Computed values

Formula  Symmetry  Functional  Calculated band-gap energy [eV]
Rb$_3$BAs$_2$  C2/c  PBEsol+D3  1.3